| Compound | Symmetry | Case | Theory | Remark | Result |
|---|---|---|---|---|---|
| In5GaAs3Sb3 | Cm | neutral As vacancy (site 1 of 3), 36-atom cell, from the pure elements | HSE06 | doubtful: it includes the strain energy of another functional's geometry | formation energy 2.54 eV |
| Co2Ga3 | P-3m1 | - | LDA | - | density of states within about 0.4 eV of the Fermi level 0.738 states/eV per atom |
| CsLiCdO2 | C2/m | - | vdW-DF-C09 | - | formation energy -1.59 eV/atom |
| CrPd5P | P4/mmm | point defect As_P, 1 in 4 | HSE06 | doubtful: the cells may be in different spin or electronic states, so their differences needn't come from the stated change | density of states within about 0.4 eV of the Fermi level 0.250 states/eV per atom; spin polarisation near the Fermi level 32.85 %; net spin moment of the cell 15.04 μB; largest spin moment on one atom 3.620 μB |
| Cr4Ru | - | (100) film, about 10 Å thick ({210} on the underlying cubic axes) | LDA | - | density of states within about 0.2 eV of the Fermi level 1.101 states/eV per atom |
| Cs2Li2CdHgSe4 | C222 | - | r2SCAN | - | volume 28.9 Å³/atom |
| Ta5Mo | P4/mmm | - | HSE06 | doubtful: it includes the strain energy of another functional's geometry | formation energy -0.08 eV/atom |
| Hf2SnS5Se | - | sheet | PBEsol | - | ionization potential 6.22 eV |
| Zr2HfSiO8 | I-4 | - | r2SCAN | doubtful: two programs disagree under PBEsol | mean distance from Hf to its 4 nearest neighbours 2.008 Å |
| SnPtO4 | C2/m | sheet, 3 layers | sX-LDA | - | ionization potential 9.30 eV |
| InGa7Se5S3 | P3m1 | neutral S vacancy (site 2 of 3), 48-atom cell | r2SCAN0 | - | calculated widest gap near the Fermi level 2.104 eV; calculated gap between filled and empty levels 2.104 eV |
| In6Ga2N5As3 | P3m1 | neutral point defect O_i, 48-atom cell | HSE06 | doubtful: the cells may differ in a second way, such as a distortion that only some of them made, so their differences needn't come from the stated change | density of states within about 0.4 eV of the Fermi level 0.082 states/eV per atom |
| In2Ga2SSe3 | Pm | sheet, 2 layers | PET-OMat-S+D3(BJ) (machine-learned potential) | - | cleavage energy 0.30 J/m2 |
| NiO2 | R-3m | sheet, 2 layers | TASK | - | electron affinity 6.94 eV |
| Hg2ZnTe3 | I-4m2 | (100) surface, 6.7 Å film | HSE06 | - | ionization potential 5.38 eV |
| InHBr | C2/m | - | sX-LDA | - | calculated smallest direct gap 2.254 eV |